Relaxed structures from a DFT study of interstitial O near the interface of amorphous Al2O3 on monolayer MoS2

They can include metastable forms and reference structures, such as a clean host or a free molecule. Learned potentials proposed many of the starting structures, and made any amorphous part.

A periodic cell (Al60H8Mo16O95S32), relaxed in r2SCAN+rVV10:
211
Lattice="12.6898 0 0 0 10.9897 0 0 0 19.6064" pbc="T T T"
S 4.518 0.829 1.449
S 4.498 6.292 1.438
S 6.106 9.069 1.443
S 1.325 0.837 1.515
S 7.683 0.818 1.471
S 10.838 0.828 1.501
S 2.922 3.582 1.478
S 6.096 3.564 1.456
S 9.268 3.561 1.482
S 12.413 3.581 1.518
S 1.313 6.308 1.48
S 7.678 6.307 1.461
S 10.846 6.317 1.484
S 2.907 9.065 1.479
S 9.264 9.07 1.468
S 12.409 9.068 1.489
Mo 1.339 2.672 3.047
Mo 4.515 2.653 3.019
Mo 7.672 2.651 3.027
Mo 2.919 5.413 3.026
Mo 6.079 5.393 3.014
Mo 9.261 5.395 3.033
Mo 1.298 8.133 3.026
Mo 4.536 8.123 2.994
Mo 10.832 8.149 3.041
Mo 7.675 8.152 3.009
Mo 2.932 10.928 3.019
Mo 6.089 10.893 3.018
Mo 9.255 10.89 3.044
Mo 10.84 2.65 3.065
Mo 12.432 5.412 3.058
Mo 12.42 10.897 3.05
S 2.935 9.055 4.464
S 1.33 0.833 4.576
S 4.512 0.825 4.587
S 7.662 0.819 4.59
S 10.833 0.815 4.617
S 2.943 3.587 4.579
S 6.086 3.57 4.584
S 9.243 3.568 4.602
S 12.444 3.573 4.61
S 1.337 6.326 4.609
S 4.509 6.321 4.581
S 7.663 6.317 4.565
S 10.828 6.317 4.6
S 6.088 9.057 4.572
S 9.241 9.055 4.594
S 12.421 9.059 4.604
O 2.966 9.044 5.944
H 1.871 10.952 6.585
H 8.164 7.016 6.772
H 8.822 2.443 7.128
H 2.951 2.582 7.321
O 11.101 3.813 7.319
O 1.978 2.886 7.367
O 2.059 0.183 7.504
O 10.316 9.421 7.644
O 11.405 6.868 7.718
O 8.293 7.112 7.73
O 12.101 0.915 7.824
O 4.459 2.288 7.778
O 9.21 1.945 7.856
O 0.517 9.151 7.876
O 6.393 4.805 8.02
O 3.597 5.031 8.12
Al 11.74 5.175 8.131
O 0.811 5.597 8.074
Al 1.09 1.561 8.24
Al 11.025 2.327 8.186
Al 9.984 7.837 8.21
Al 11.767 10.14 8.218
Al 0.54 7.404 8.335
Al 4.994 3.851 8.414
O 2.462 7.794 8.403
Al 2.297 9.606 8.439
O 4.319 10.132 8.447
Al 1.935 4.31 8.486
Al 6.88 6.319 8.63
O 5.371 7.375 8.605
Al 4.907 0.856 8.694
Al 3.714 6.653 8.795
O 6.576 1.332 9.125
O 0.215 3.026 9.203
Al 8.296 1.673 9.39
Al 5.288 8.972 9.39
O 2.092 1.376 9.687
O 10.61 2.205 9.946
O 11.296 5.113 9.865
O 9.841 7.523 9.919
O 12.671 7.577 10.03
O 11.771 10.173 10.005
O 9.109 0.302 10.155
O 4.992 3.64 10.21
O 2.35 4.018 10.177
O 1.924 9.909 10.229
O 7.346 6.448 10.336
O 6.652 9.594 10.262
O 4.603 0.8 10.508
O 7.76 2.835 10.641
O 3.466 6.402 10.554
Al 1.33 2.641 10.665
Al 11.498 3.563 10.696
Al 10.96 0.553 10.812
Al 11.263 6.689 10.77
Al 5.945 2.173 10.872
O 4.412 8.813 10.915
Al 0.336 9.123 10.909
Al 2.87 0.397 10.951
Al 3.729 4.693 11.132
Al 7.988 10.372 11.1
Al 8.667 7.428 11.341
O 12.588 1.188 11.392
Al 3.171 7.808 11.649
O 0.216 3.514 11.849
Al 6.568 5.876 11.805
Al 5.378 10.204 11.765
O 8.912 9.112 11.883
O 6.8 0.44 12.005
O 10.283 3.813 12.046
Al 8.568 3.395 12.072
O 9.971 6.507 12.117
O 2.344 1.933 12.163
O 1.513 8.199 12.151
O 5.053 5.215 12.315
O 12.301 5.975 12.266
O 11.802 8.7 12.331
O 3.653 10.609 12.434
O 10.376 0.121 12.502
O 5.609 2.54 12.64
O 2.603 4.644 12.662
O 7.442 4.584 12.704
O 7.465 7.068 12.761
Al 0.485 1.804 12.924
Al 0.731 4.702 13.108
Al 10.674 5.22 13.111
Al 0.204 7.444 13.144
Al 10.308 9.397 13.065
O 8.55 2.079 13.214
O 5.948 9.286 13.213
O 3.75 7.386 13.341
Al 6.818 1.512 13.635
Al 2.932 2.966 13.636
Al 10.048 1.325 13.714
Al 5.817 4.078 13.707
O 1.142 0.292 13.793
Al 2.88 0.094 13.881
Al 3.117 5.855 14.038
O 11.729 1.818 14.091
Al 7.833 6.002 14.128
O 1.202 3.122 14.154
O 1.289 6.147 14.163
Al 4.646 8.656 14.186
O 11.908 4.616 14.322
O 9.369 5.087 14.334
O 4.066 4.138 14.508
O 9.191 8.91 14.494
O 3.462 1.551 14.683
O 11.826 7.416 14.677
O 6.674 0.181 14.819
O 6.609 2.882 14.844
O 6.283 5.516 14.832
Al 7.217 9.403 14.771
O 11.427 10.015 14.9
O 3.397 9.76 14.95
Al 12.676 0.215 15.1
O 9.495 0.697 15.216
Al 12.318 3.093 15.393
O 5.758 8.496 15.523
Al 12.473 5.908 15.678
O 8.186 6.842 15.747
O 3.367 6.118 15.843
Al 9.851 7.399 15.777
Al 12.266 8.637 16.002
Al 9.749 10.066 16.04
Al 9.641 4.617 16.055
O 10.529 3.083 16.238
O 0.879 9.878 16.175
O 0.227 1.547 16.265
Al 4.154 4.584 16.272
Al 3.803 1.686 16.432
O 10.739 5.943 16.422
O 0.401 4.376 16.492
Al 2.604 9.78 16.521
O 7.966 9.887 16.45
Al 6.754 3.024 16.609
Al 6.826 5.784 16.62
O 0.691 7.261 16.645
Al 6.793 0.288 16.659
Al 9.573 1.661 16.685
O 3.084 3.263 16.848
O 8.07 4.402 16.807
O 10.627 8.62 16.784
O 5.459 1.581 16.906
O 5.64 4.357 17.081
Al 2.362 6.868 17.138
O 2.724 0.452 17.238
O 7.887 1.707 17.159
Al 5.301 8.344 17.214
O 3.364 8.397 17.343
O 10.272 0.258 17.492
Al 1.694 4.07 17.624
Al 1.062 1.029 17.701
O 6.06 6.923 17.716
O 5.661 10.064 17.704
H 11.079 0.117 18.032
O 2.342 5.534 18.233
H 5.106 10.536 18.335
O 12.675 0.036 18.599
O 1.204 2.614 18.572
H 0.161 10.25 19.136
H 0.597 2.739 19.32

A periodic cell (Al60H8Mo16O95S32), relaxed in r2SCAN+rVV10:
211
Lattice="12.6898 0 0 0 10.9897 0 0 0 19.6064" pbc="T T T"
S 0.158 1.872 1.529
S 3.392 1.87 1.49
S 6.563 1.861 1.465
S 9.714 1.86 1.479
S 1.776 4.605 1.521
S 4.954 4.617 1.498
S 8.132 4.638 1.479
S 11.302 4.634 1.481
S 0.23 7.354 1.523
S 9.708 7.37 1.506
S 8.111 10.078 1.519
S 11.294 10.08 1.521
S 6.516 7.359 1.552
S 1.847 10.079 1.583
S 4.938 10.083 1.567
S 3.38 7.397 1.73
Mo 8.134 0.945 3.04
Mo 1.774 0.988 3.046
Mo 4.99 0.978 3.05
Mo 6.562 3.684 3.032
Mo 9.717 3.708 3.032
Mo 11.284 0.936 3.054
Mo 0.171 3.696 3.066
Mo 3.376 3.686 3.062
Mo 1.752 6.37 3.132
Mo 4.996 6.363 3.143
Mo 8.131 6.448 3.069
Mo 11.303 6.453 3.055
Mo 0.192 9.186 3.089
Mo 6.544 9.192 3.12
Mo 9.712 9.189 3.078
Mo 3.391 9.28 3.239
S 0.168 1.873 4.615
S 3.386 1.865 4.596
S 6.58 1.879 4.603
S 9.709 1.879 4.59
S 5.01 4.504 4.645
S 8.143 4.601 4.603
S 11.277 4.631 4.599
S 9.724 7.356 4.622
S 8.148 10.126 4.642
S 11.287 10.113 4.635
S 1.696 10.222 4.604
S 1.741 4.518 4.651
S 6.558 7.348 4.674
S 0.189 7.355 4.65
S 5.037 10.241 4.666
S 3.368 6.781 4.931
O 3.371 8.331 5.158
H 2.062 10.579 6.593
H 8.421 6.91 6.773
H 9.159 1.917 7.058
H 3.284 2.271 7.315
O 11.471 3.46 7.309
O 2.312 2.576 7.362
O 2.385 10.842 7.471
O 10.63 9.094 7.648
O 11.719 6.532 7.692
O 8.59 6.831 7.723
O 12.438 0.584 7.823
O 4.787 1.971 7.778
O 9.554 1.589 7.873
O 0.837 8.84 7.855
O 6.71 4.493 8.011
O 3.922 4.719 8.12
Al 12.073 4.843 8.11
O 1.143 5.288 8.062
Al 1.428 1.243 8.232
Al 11.355 1.986 8.181
Al 10.302 7.504 8.192
Al 12.08 9.817 8.214
Al 0.851 7.09 8.304
O 2.805 7.503 8.325
Al 5.318 3.538 8.409
O 4.635 9.82 8.444
Al 2.261 3.995 8.483
Al 2.615 9.308 8.464
Al 7.197 6.007 8.614
O 5.691 7.067 8.596
Al 5.236 0.543 8.694
Al 4.033 6.347 8.777
O 6.907 1.011 9.121
O 0.562 2.701 9.206
Al 8.625 1.347 9.394
Al 5.613 8.66 9.387
O 2.437 1.05 9.676
O 11.638 4.786 9.848
O 10.953 1.878 9.942
O 10.176 7.184 9.901
O 0.316 7.262 10.007
O 12.098 9.85 10.001
O 5.324 3.325 10.205
O 2.686 3.702 10.172
O 2.25 9.59 10.236
O 9.442 10.975 10.169
O 7.676 6.129 10.318
O 6.978 9.28 10.258
O 4.938 0.482 10.509
O 3.777 6.1 10.536
O 8.094 2.514 10.638
Al 1.675 2.319 10.66
Al 11.844 3.239 10.683
Al 11.297 0.232 10.815
Al 11.602 6.361 10.753
Al 6.277 1.862 10.869
O 4.739 8.503 10.911
Al 0.66 8.802 10.906
Al 3.206 0.084 10.959
Al 4.061 4.388 11.12
Al 8.316 10.05 11.099
Al 9.005 7.1 11.322
O 0.242 0.855 11.396
Al 3.501 7.497 11.648
O 0.556 3.188 11.844
Al 6.907 5.556 11.791
Al 5.711 9.888 11.766
O 9.248 8.785 11.864
O 7.135 0.121 12.008
O 10.624 3.492 12.033
Al 8.909 3.074 12.067
O 10.312 6.185 12.104
O 1.842 7.882 12.145
O 2.684 1.614 12.157
O 5.388 4.908 12.299
O 12.643 5.655 12.252
O 12.133 8.377 12.32
O 3.988 10.292 12.438
O 10.715 10.788 12.506
O 5.945 2.226 12.636
O 2.942 4.331 12.652
O 7.779 4.265 12.691
O 7.808 6.748 12.744
Al 0.826 1.485 12.923
Al 10.634 9.071 13.042
Al 1.073 4.383 13.098
Al 11.015 4.898 13.099
Al 0.538 7.124 13.136
O 8.893 1.758 13.211
O 6.284 8.969 13.212
O 4.086 7.077 13.334
Al 7.157 1.197 13.634
Al 3.278 2.655 13.631
Al 10.391 1.006 13.716
Al 6.157 3.767 13.701
O 1.486 10.97 13.809
Al 3.224 10.772 13.888
Al 3.457 5.543 14.031
O 12.073 1.504 14.092
O 1.547 2.808 14.146
Al 8.179 5.688 14.114
O 1.628 5.83 14.154
Al 4.985 8.341 14.19
O 12.252 4.304 14.312
O 9.71 4.765 14.32
O 4.407 3.834 14.501
O 9.543 8.602 14.485
O 3.814 1.243 14.679
O 12.172 7.111 14.671
O 6.95 2.569 14.837
O 6.628 5.206 14.818
Al 7.562 9.092 14.775
O 7.023 10.857 14.821
O 11.786 9.707 14.918
O 3.727 9.441 14.953
Al 0.328 10.909 15.114
O 9.848 0.388 15.224
Al 12.665 2.791 15.391
O 6.1 8.195 15.526
Al 0.135 5.604 15.667
O 8.534 6.531 15.73
O 3.719 5.824 15.828
Al 10.198 7.091 15.772
Al 9.988 4.308 16.044
Al 12.615 8.334 16
Al 10.108 9.758 16.041
O 10.879 2.778 16.235
O 1.212 9.596 16.244
O 0.577 1.255 16.267
Al 4.497 4.287 16.269
Al 4.157 1.389 16.43
O 11.086 5.635 16.406
O 8.324 9.576 16.448
O 0.752 4.078 16.484
Al 2.953 9.481 16.535
Al 7.101 2.709 16.603
Al 7.173 5.468 16.607
O 1.047 6.963 16.628
Al 9.925 1.358 16.69
Al 7.145 10.963 16.665
O 3.431 2.964 16.837
O 8.417 4.089 16.793
O 10.975 8.308 16.785
O 5.812 1.269 16.903
O 5.987 4.044 17.067
Al 2.718 6.573 17.129
O 3.083 0.155 17.231
O 8.238 1.396 17.159
Al 5.653 8.033 17.219
O 3.717 8.098 17.348
O 10.647 10.951 17.491
Al 2.042 3.776 17.625
Al 1.425 0.737 17.694
O 6.406 6.603 17.7
O 6.029 9.743 17.723
H 11.424 10.836 18.072
O 2.706 5.239 18.217
H 5.498 10.192 18.39
O 1.574 2.32 18.564
O 0.385 10.81 18.724
H 0.541 9.898 18.972
H 0.983 2.35 19.342

A periodic cell (Al60H8Mo16O95S32, charge -1, net moment 1 μB), relaxed in r2SCAN+rVV10:
211
Lattice="12.6898 0 0 0 10.9897 0 0 0 19.6064" pbc="T T T"
S 3.854 1.557 1.542
S 2.259 4.293 1.543
S 5.443 4.3 1.536
S 8.614 4.299 1.548
S 0.692 7.06 1.469
S 3.875 7.054 1.511
S 7.037 7.053 1.54
S 2.266 9.804 1.542
S 5.447 9.805 1.537
S 0.65 1.556 1.632
S 7.03 1.556 1.55
S 10.199 1.55 1.561
S 11.785 4.317 1.551
S 10.196 7.056 1.553
S 8.617 9.8 1.552
S 11.748 9.791 1.582
Mo 5.439 0.641 3.102
Mo 8.61 0.637 3.114
Mo 11.768 0.634 3.14
Mo 2.278 0.652 3.116
Mo 0.678 3.409 3.128
Mo 3.859 3.389 3.1
Mo 7.024 3.389 3.106
Mo 10.19 3.386 3.112
Mo 5.449 6.132 3.089
Mo 8.605 6.125 3.103
Mo 2.263 6.154 3.062
Mo 11.832 6.177 3.096
Mo 0.678 8.842 3.095
Mo 3.862 8.876 3.079
Mo 7.029 8.887 3.1
Mo 10.185 8.877 3.127
S 11.784 4.344 4.647
S 3.859 7.05 4.638
S 0.734 7.054 4.623
S 2.274 9.777 4.637
S 0.678 1.563 4.682
S 3.859 1.557 4.661
S 7.019 1.558 4.669
S 10.192 1.563 4.676
S 2.277 4.335 4.652
S 5.436 4.307 4.659
S 8.61 4.301 4.67
S 10.19 7.044 4.672
S 7.022 7.053 4.654
S 5.432 9.794 4.651
S 8.601 9.796 4.68
S 11.785 9.782 4.686
O 0.975 7.033 6.106
H 8.195 7.041 6.781
H 8.762 1.581 6.97
H 3.05 0.18 7.16
O 11.278 3.503 7.292
H 3.154 2.359 7.364
O 2.176 2.647 7.387
O 2.178 10.895 7.472
O 11.472 6.499 7.709
O 8.409 6.934 7.722
O 10.39 9.144 7.702
O 12.213 0.661 7.83
O 9.278 1.551 7.778
O 4.667 2.108 7.802
O 0.528 8.941 7.895
Al 11.027 2.004 8.039
O 6.599 4.612 8.005
O 3.816 4.883 8.038
O 0.946 5.312 8.101
Al 0.569 7.119 8.077
Al 11.899 4.82 8.186
Al 10.109 7.529 8.202
O 4.804 10.055 8.226
Al 1.19 1.36 8.252
O 2.642 7.649 8.268
Al 11.807 9.917 8.257
Al 5.202 3.686 8.402
Al 2.188 4.146 8.396
Al 2.181 9.351 8.43
O 5.561 7.207 8.54
Al 7.039 6.128 8.627
Al 5.251 0.702 8.682
Al 3.893 6.52 8.716
O 6.842 1.237 9.189
O 0.386 2.768 9.253
Al 5.51 8.838 9.262
Al 8.594 1.537 9.466
O 2.205 1.161 9.698
O 10.579 1.988 9.787
O 11.461 4.741 9.909
O 10.007 7.209 9.91
O 0.103 7.309 9.913
O 2.634 3.855 10.077
O 11.902 9.974 10.05
O 9.25 0.057 10.211
O 5.232 3.5 10.207
O 2.013 9.698 10.194
O 7.491 6.246 10.341
O 6.824 9.391 10.264
O 4.792 0.605 10.466
O 3.68 6.238 10.481
Al 1.625 2.554 10.624
O 7.989 2.678 10.704
Al 11.733 3.097 10.688
Al 11.449 6.347 10.717
O 4.525 8.702 10.736
Al 10.985 0.299 10.826
Al 3.051 0.178 10.886
Al 6.185 2.017 10.874
Al 0.445 8.816 10.855
Al 3.962 4.542 11.095
Al 8.135 10.128 11.143
Al 8.866 7.166 11.333
O 12.391 1.243 11.403
Al 3.35 7.663 11.545
Al 5.533 10.025 11.674
O 0.507 3.36 11.822
Al 6.754 5.674 11.825
O 9.1 8.854 11.865
O 6.966 0.262 11.992
O 2.495 1.719 12.113
Al 8.792 3.203 12.139
O 10.536 3.48 12.092
O 10.15 6.199 12.094
O 1.675 7.957 12.058
O 12.497 5.756 12.26
O 11.982 8.466 12.329
O 5.225 5.056 12.35
O 3.795 10.381 12.36
O 5.775 2.358 12.635
O 2.835 4.418 12.597
O 10.497 10.857 12.55
O 7.623 4.379 12.718
O 7.676 6.853 12.773
Al 0.629 1.666 12.869
Al 0.972 4.517 13.096
Al 10.904 4.946 13.09
Al 0.415 7.219 13.122
O 6.123 9.102 13.121
Al 10.483 9.144 13.054
O 8.726 1.861 13.249
O 3.954 7.237 13.208
Al 6.989 1.304 13.623
Al 3.137 2.77 13.613
O 1.284 0.101 13.692
Al 10.236 1.119 13.73
Al 5.981 3.875 13.748
Al 3.029 10.872 13.804
Al 3.42 5.662 13.928
O 11.921 1.616 14.112
O 1.408 2.921 14.139
Al 8.056 5.756 14.114
O 1.557 5.947 14.108
Al 4.848 8.461 14.113
O 12.141 4.417 14.331
O 9.58 4.808 14.314
O 4.23 3.952 14.53
O 9.402 8.669 14.49
O 3.669 1.318 14.598
O 12.081 7.211 14.676
Al 7.439 9.191 14.745
O 6.776 2.656 14.842
O 6.499 5.305 14.814
O 6.895 10.946 14.797
O 3.589 9.556 14.872
O 11.625 9.814 14.919
Al 0.182 0.027 15.058
O 9.713 0.5 15.248
Al 12.525 2.887 15.398
O 5.972 8.303 15.452
Al 12.67 5.7 15.681
O 3.71 6.073 15.675
O 8.406 6.589 15.739
Al 10.04 7.198 15.798
Al 12.489 8.435 15.987
Al 9.986 9.866 16.042
Al 9.824 4.405 16.055
O 1.111 9.666 16.096
O 0.46 1.337 16.252
Al 4.039 1.465 16.343
O 10.738 2.885 16.264
Al 4.225 4.477 16.39
O 10.935 5.736 16.402
O 8.197 9.668 16.429
O 0.597 4.175 16.515
Al 2.83 9.589 16.458
Al 7.019 0.069 16.642
Al 6.92 2.803 16.606
Al 6.995 5.544 16.59
O 0.931 7.032 16.644
Al 9.786 1.46 16.717
O 3.254 2.98 16.753
O 8.245 4.172 16.796
O 10.851 8.407 16.784
O 5.674 1.349 16.876
O 5.79 4.142 17.041
Al 2.648 6.703 16.967
Al 5.518 8.137 17.147
O 2.972 0.238 17.164
O 8.09 1.494 17.16
O 3.594 8.223 17.288
O 10.518 0.054 17.504
Al 1.924 3.806 17.575
Al 1.336 0.827 17.668
O 6.244 6.708 17.659
O 5.901 9.836 17.668
O 2.889 5.219 17.865
H 11.282 10.882 18.088
H 5.373 10.274 18.345
O 1.485 2.395 18.564
O 0.341 10.784 18.604
H 0.622 10.169 19.284
H 1.04 2.371 19.435

A periodic cell (Al60H8Mo16O95S32), relaxed in HSE06+D3(BJ):
211
Lattice="12.6898 0 0 0 10.9897 0 0 0 19.6064" pbc="T T T"
S 4.012 1.501 1.591
S 7.184 1.503 1.603
S 10.348 1.504 1.614
S 2.425 4.219 1.593
S 5.598 4.24 1.591
S 8.774 4.244 1.605
S 11.943 4.235 1.597
S 0.832 6.998 1.595
S 4.041 6.997 1.557
S 7.189 6.995 1.593
S 10.334 7.009 1.593
S 5.604 9.749 1.591
S 8.768 9.749 1.604
S 2.441 9.757 1.575
S 11.889 9.751 1.612
S 0.815 1.507 1.673
Mo 2.437 0.584 3.135
Mo 5.593 0.588 3.135
Mo 8.762 0.586 3.148
Mo 4.01 3.326 3.135
Mo 7.182 3.334 3.14
Mo 2.466 6.067 3.09
Mo 5.596 6.077 3.122
Mo 8.769 6.08 3.136
Mo 11.915 6.071 3.123
Mo 4.019 8.817 3.114
Mo 7.184 8.832 3.131
Mo 0.83 8.864 3.104
Mo 11.918 0.576 3.158
Mo 10.363 3.336 3.151
Mo 0.84 3.352 3.165
Mo 10.341 8.826 3.156
S 0.871 7.005 4.541
S 2.429 9.723 4.635
S 0.835 1.499 4.681
S 4.009 1.497 4.672
S 7.172 1.504 4.682
S 10.347 1.505 4.688
S 5.592 4.249 4.67
S 8.767 4.248 4.684
S 2.441 4.275 4.672
S 11.944 4.273 4.676
S 4.014 6.989 4.655
S 7.175 6.997 4.659
S 10.347 6.993 4.677
S 5.59 9.739 4.666
S 8.755 9.745 4.69
S 11.941 9.733 4.686
O 1.002 7.013 6.004
H 1.793 10.684 6.602
H 8.168 7.053 6.784
H 8.885 2.205 7.134
H 3.09 2.37 7.347
O 11.231 3.563 7.339
O 2.124 2.677 7.378
O 2.137 10.959 7.455
O 10.44 9.175 7.638
O 11.496 6.591 7.684
O 8.385 6.952 7.719
O 12.204 0.698 7.822
O 9.294 1.716 7.85
O 4.6 2.1 7.787
O 0.626 8.979 7.884
O 6.516 4.62 8.006
O 3.731 4.843 8.109
Al 11.878 4.923 8.145
O 0.934 5.355 8.113
Al 1.196 1.364 8.237
Al 11.099 2.078 8.164
Al 0.64 7.182 8.156
Al 10.111 7.587 8.183
Al 11.865 9.925 8.221
O 2.617 7.639 8.303
Al 5.127 3.666 8.41
O 4.433 9.964 8.413
Al 2.084 4.104 8.485
Al 2.366 9.423 8.467
Al 6.992 6.134 8.611
O 5.487 7.193 8.577
Al 5.035 0.672 8.699
Al 3.825 6.474 8.76
O 6.701 1.144 9.135
O 0.362 2.8 9.219
Al 8.423 1.463 9.403
Al 5.384 8.789 9.354
O 2.222 1.147 9.668
O 10.726 1.974 9.92
O 11.427 4.859 9.864
O 9.978 7.267 9.885
O 0.106 7.354 9.927
O 11.892 9.965 10.001
O 9.232 0.085 10.143
O 5.144 3.45 10.197
O 2.52 3.793 10.161
O 6.744 9.414 10.226
O 2.035 9.702 10.234
O 7.472 6.245 10.308
O 4.73 0.596 10.503
O 3.584 6.21 10.517
O 7.907 2.635 10.633
Al 1.493 2.432 10.651
Al 11.669 3.301 10.67
Al 11.418 6.452 10.716
Al 11.09 0.343 10.8
Al 0.449 8.868 10.849
Al 2.999 0.183 10.94
Al 6.092 1.98 10.851
O 4.515 8.626 10.874
Al 3.88 4.505 11.102
Al 8.097 10.153 11.062
Al 8.818 7.187 11.298
O 0.002 1.012 11.383
Al 3.291 7.61 11.614
Al 5.504 10.017 11.716
O 0.384 3.308 11.83
Al 6.72 5.667 11.779
O 9.032 8.883 11.811
O 6.938 0.241 11.971
O 10.449 3.567 12.025
O 2.484 1.715 12.142
Al 8.731 3.18 12.057
O 10.125 6.279 12.079
O 1.627 7.968 12.097
O 12.451 5.755 12.225
O 5.201 5.027 12.282
O 11.924 8.464 12.274
O 3.785 10.398 12.412
O 10.513 10.881 12.48
O 5.762 2.341 12.608
O 2.756 4.44 12.63
O 7.595 4.373 12.665
O 7.628 6.849 12.725
Al 0.632 1.608 12.903
Al 10.42 9.159 12.967
Al 0.886 4.496 13.077
Al 10.838 4.991 13.059
Al 0.332 7.224 13.095
O 8.711 1.857 13.186
O 6.092 9.091 13.152
O 3.881 7.2 13.299
Al 6.974 1.312 13.588
Al 3.081 2.773 13.602
Al 10.21 1.107 13.684
Al 5.974 3.874 13.665
O 1.291 0.099 13.782
Al 3.026 10.904 13.852
Al 3.267 5.659 13.991
O 11.887 1.608 14.075
O 1.357 2.921 14.123
Al 8.006 5.776 14.077
O 1.437 5.944 14.118
Al 4.787 8.477 14.124
O 12.069 4.412 14.283
O 9.534 4.854 14.278
O 9.365 8.714 14.427
O 4.228 3.943 14.456
O 3.626 1.366 14.639
O 11.975 7.221 14.632
Al 7.37 9.208 14.714
O 6.767 2.677 14.795
O 6.452 5.307 14.783
O 6.839 10.968 14.764
O 3.537 9.567 14.905
O 11.612 9.822 14.907
Al 0.141 0.042 15.089
O 9.674 0.495 15.192
Al 12.48 2.903 15.364
O 5.91 8.309 15.452
Al 12.641 5.713 15.624
O 8.373 6.626 15.677
Al 10.035 7.192 15.707
O 3.526 5.918 15.791
Al 9.809 4.416 16.001
Al 12.428 8.45 15.954
Al 9.929 9.857 15.977
O 0.397 1.37 16.245
O 10.695 2.887 16.205
Al 4.336 4.397 16.208
O 1.03 9.711 16.221
Al 3.982 1.511 16.383
O 0.573 4.188 16.445
O 10.908 5.739 16.363
O 8.141 9.687 16.38
Al 2.771 9.597 16.483
Al 6.968 0.088 16.596
Al 9.747 1.464 16.649
Al 6.925 2.82 16.553
Al 7.001 5.575 16.558
O 0.859 7.08 16.574
O 10.785 8.409 16.735
O 3.265 3.092 16.795
O 8.24 4.197 16.75
O 5.636 1.381 16.853
O 5.814 4.154 17.025
O 8.058 1.504 17.108
Al 2.523 6.68 17.078
Al 5.467 8.141 17.14
O 2.916 0.271 17.173
O 3.531 8.205 17.285
O 10.469 0.071 17.456
Al 1.867 3.896 17.58
O 6.227 6.722 17.63
O 5.851 9.848 17.645
Al 1.263 0.846 17.655
H 11.218 10.951 18.058
O 2.478 5.371 18.19
H 5.328 10.298 18.311
O 1.42 2.431 18.517
H 0.426 9.951 18.836
O 0.331 10.897 18.754
H 1.099 2.405 19.429
